Task: estimate the r2SCAN+rVV10 result for RbLa3Te4 (space group P63/mmc).
Answer: density 5.70 g/cm³, cohesive energy 4.73 eV/atom and states at Fermi level 0.451 per eV per atom

Q: What does r²SCAN give for TiPt12In3 (space group P4/mmm)?
A: The density is 17.86 g/cm³, the energy above competing phases is 0 meV/atom, the cohesive energy is 5.58 eV/atom and the states at Fermi level is 0.68 per eV per atom.

Q: What does r2SCAN+rVV10 give for CaSnN2 (space group Fdd2)?
A: The density is 5.32 g/cm³ and the cohesive energy is 4.44 eV/atom.

Task: estimate the HSEsol result for Cu16Hg8Si7PoTe32 (space group Cm).
Answer: density 6.62 g/cm³ and energy above competing phases 24 meV/atom

Task: estimate the r2SCAN+rVV10 result for In7Ga5S18 (space group Cm).
Answer: density 4.24 g/cm³, energy above competing phases 4 meV/atom and cohesive energy 3.76 eV/atom

Task: estimate the r2SCAN+rVV10 result for Ca5V3O13 (space group P-6).
Answer: density 3.22 g/cm³, energy above competing phases -2 meV/atom and cohesive energy 6.06 eV/atom

Task: estimate the r2SCAN+D4 result for NbS3-I (space group P-1).
Answer: density 4.05 g/cm³ and energy above competing phases 19 meV/atom
Experimentally, it has a density of 4.143 g/cm³ (distorted ZrSe3 type).

Q: What does rev-vdW-DF2 give for MgAsTe2Br (space group R-3m)?
A: The density is 5.17 g/cm³ and the energy above competing phases is 45 meV/atom.